First-principles data

* Li2CuCl4 in C2/m: r2SCAN+U largest spin moment within a sphere 0.60 μB
* monoclinic Ca2MnTaO6 in P21/c, #14: r2SCAN+U largest spin moment within a sphere 3.31 μB, best other order less best altermagnet -2.4 meV per magnetic atom
* CdI2-type vanadium diiodide: r2SCAN+U+rVV10 largest spin moment within a sphere 2.69 μB
* KNaMnO2 in Cccm: r2SCAN+U largest spin moment within a sphere 3.92 μB, best other order less best altermagnet -73 meV per magnetic atom
* RbHgZnF6 in C2/m: r2SCAN largest spin moment within a sphere 0.20 μB
* LiUBr2Cl4 in C2: r2SCAN+rVV10 largest spin moment within a sphere 1.11 μB
* K2NaFeF6 in Fm-3m: r2SCAN+U largest spin moment within a sphere 4.08 μB
* K3La2USe6 in C2/m: r2SCAN+rVV10 largest spin moment within a sphere 2.68 μB
* Ba2LaCu2CoO7 in Pmmm: r2SCAN+U largest spin moment within a sphere 1.72 μB
* monoclinic lead cobalt tungstate (Pb2CoWO6) in C2/m, #12: r2SCAN+U largest spin moment within a sphere 2.64 μB
* Rb2CuF5 in P4/mmm: r2SCAN largest spin moment within a sphere 1.15 μB
* orthorhombic Mn3Pt in Pmmn, #59: r2SCAN largest spin moment within a sphere 3.91 μB; vs expt.: Mn3Pt (phase not stated): ordered moment = 3 μB (for Mn, 77 K, atomically ordered)
* monoclinic CsCrPuCl6 in C2, #5: r2SCAN+U largest spin moment within a sphere 4.69 μB
* monoclinic Ni2Pd3O8 in C2/m, #12: r2SCAN+U largest spin moment within a sphere 1.64 μB
* monoclinic cesium chromium trichloride (CsCrCl3) in C2/c, #15: r2SCAN+U+rVV10 largest spin moment within a sphere 3.42 μB, mean spin splitting in the top 1 eV of filled states 0.042 eV, mean spin splitting in the bottom 1 eV of empty states 0.078 eV, best other order less best altermagnet -0.2 meV per magnetic atom; vs expt.: CsCrCl3 (phase not stated): ordered moment = 3.2 μB (for Cr, neutron diffraction)
* monoclinic AgZn2F6 in C2/m, #12: r2SCAN largest spin moment within a sphere 0.57 μB
* 12H-Na2Ba6Cr2Ru2O17: r2SCAN largest spin moment within a sphere 1.39 μB, best other order less best altermagnet -23 meV per magnetic atom
* monoclinic V2P2O7 in C2/m, #12: r2SCAN+U largest spin moment within a sphere 2.27 μB
* triclinic CaFeP2O7 in P-1, #2: r2SCAN+U largest spin moment within a sphere 3.50 μB
* tetragonal Y2TiGe2 in P4/mbm, #127: r2SCAN largest spin moment within a sphere 1.44 μB, best other order less best altermagnet -147 meV per magnetic atom
* hexagonal SnV3S6 in P6322, #182: r2SCAN largest spin moment within a sphere 0.82 μB, best other order less best altermagnet -13 meV per magnetic atom
* CaCr2Al10 in P4/nmm: r2SCAN largest spin moment within a sphere 2.40 μB, mean spin splitting in the top 1 eV of filled states 0.046 eV, mean spin splitting in the bottom 1 eV of empty states 0.054 eV, largest spin polarisation of a current 37 %, best other order less best altermagnet 13 meV per magnetic atom
* rhombohedral NaNiAsO4 in R-3, #148: r2SCAN+U largest spin moment within a sphere 1.71 μB
* tetragonal K2AuPuO6 in I4/mmm, #139: r2SCAN+U largest spin moment within a sphere 1.02 μB